| compound | symmetry | case | method | result |
|---|---|---|---|---|
| ScAl7N8 | Cm | Ru on Al's site, an ordered alloy, on the 2a site with 4 N neighbours at a mean 1.91 Å | DFT-HSE06 | nearest-neighbour distance d_NN of Ru (neighbour: N), charge +3 1.82 Å; Ru displacement from the ideal lattice site, charge state +3 0.14 Å; nearest-neighbour distance d_NN of Ru (neighbour: N), charge +2 1.87 Å; Ru displacement from the ideal lattice site, charge state +2 0.26 Å; nearest-neighbour distance d_NN of Ru (neighbour: N), charge +1 1.89 Å; Ru displacement from the ideal lattice site, charge state +1 0.35 Å |
| monoclinic ordered Ga₀.₁₂₅Al₀.₈₇₅N | No. 8 | Ru_Al center, an ordered alloy, on the 4b site with 4 N neighbours at a mean 1.89 Å | DFT-r2SCAN | nearest-neighbour distance d_NN of Ru (neighbour: N), charge +3 1.87 Å; Ru displacement from the ideal lattice site, charge state +3 0.06 Å; nearest-neighbour distance d_NN of Ru (neighbour: N), charge +2 1.88 Å; Ru displacement from the ideal lattice site, charge state +2 0.12 Å; nearest-neighbour distance d_NN of Ru (neighbour: N), charge +1 1.95 Å; Ru displacement from the ideal lattice site, charge state +1 0.15 Å |
| YAl3N4 | Cm | Ru on Al's site, an ordered alloy, on the 2a site with 4 N neighbours at a mean 1.95 Å | DD-RSH-CAM | nearest-neighbour distance d_NN of Ru (neighbour: N), charge 0 1.96 Å; Ru displacement from the ideal lattice site, charge state 0 0.14 Å; nearest-neighbour distance d_NN of Ru (neighbour: N), charge -1 2.05 Å; Ru displacement from the ideal lattice site, charge state -1 0.23 Å; nearest-neighbour distance d_NN of Ru (neighbour: N), charge -2 2.24 Å; Ru displacement from the ideal lattice site, charge state -2 0.12 Å |